At the LDA level, ordered Sn0.25Si0.25Ge0.5 (space group P-4m2) shows a volume of 23.7 Å³/atom.